Calculated properties

amorphous SiO₂ with 4.1 F/nm², ligand transfer F* + AlCl2(CH3) → Cl* + AlFCl(CH3), which hands Cl to a top Si atom (originally bonded to 3 O and 1 F), 1.45 nm² cell / ωB97M-V//r2SCAN+rVV10 with a CCSD(T) cluster correction (remark: not checked against measurements; one patch of a glass that a learned potential made; the surface is metastable, as it has a lower form) / binding energy of the reactant on the surface before reaction (negative if bound): -0.82 eV / reaction energy ΔE = E(separated products) − E(separated reactants): 0.34 eV / ΔE from separated reactants to adsorbed products, prior to desorption: -0.72 eV / energy to desorb the gaseous product: 1.05 eV